According to r2SCAN+rVV10, orthorhombic barium plutonate has a shear elastic modulus of 53 GPa and a Young's modulus (Y) of 139 GPa.

According to r2SCAN+rVV10, YSn2O3Cl [P4/nmm] has a shear elastic modulus of 35 GPa and a Young's modulus (Y) of 85 GPa.

At the r2SCAN meta-GGA level, cubic FeRh2Zn [Fm-3m] shows a shear elastic modulus of 91 GPa and a Young's modulus (Y) of 238 GPa.

According to r2SCAN+U, FeAlCrO4 [P4122] has a shear elastic modulus of 80 GPa and a Young's modulus (Y) of 211 GPa.

At the r2SCAN meta-GGA level, tetragonal Cd2HgO5Si [P4/nmm] shows a shear elastic modulus of 36 GPa and a Young's modulus (Y) of 100 GPa.

According to r2SCAN meta-GGA, monoclinic Si3TeTi5 [P2_1/c] has a shear elastic modulus of 82 GPa and a Young's modulus (Y) of 202 GPa.

At the r2SCAN meta-GGA level, orthorhombic Al3CoNi4 [Cmmm] shows a shear elastic modulus of 92 GPa and a Young's modulus (Y) of 235 GPa.

At the r2SCAN meta-GGA level, TiTaN2 [P4/mmm] shows a shear elastic modulus of 179 GPa and a Young's modulus (Y) of 454 GPa.

According to r2SCAN+U, brownmillerite-type AlCa2MnO5 has a shear elastic modulus of 66 GPa and a Young's modulus (Y) of 170 GPa.

At the r2SCAN+rVV10 level, rhombohedral AsSn2Te [R3m] shows a shear elastic modulus of 9 GPa and a Young's modulus (Y) of 26 GPa.

According to r2SCAN meta-GGA, orthorhombic CoTaV [Amm2] has a shear elastic modulus of 84 GPa and a Young's modulus (Y) of 222 GPa.

At the r2SCAN+rVV10 level, orthorhombic Ba3O13Sn4Sr2 [Cmcm] shows a shear elastic modulus of 88 GPa and a Young's modulus (Y) of 221 GPa.

At the r2SCAN meta-GGA level, Co2MnN3 [I-4m2] shows a shear elastic modulus of 59 GPa and a Young's modulus (Y) of 159 GPa.

According to r2SCAN meta-GGA, TiWCo6 [Fm-3m] has a shear elastic modulus of 97 GPa and a Young's modulus (Y) of 258 GPa.

According to r2SCAN+rVV10, orthorhombic Al2CsCuTe4 [Ima2] has a shear elastic modulus of 8 GPa and a Young's modulus (Y) of 20 GPa.

According to r2SCAN meta-GGA, rhombohedral NiPt3 [R-3m] has a shear elastic modulus of 83 GPa and a Young's modulus (Y) of 224 GPa.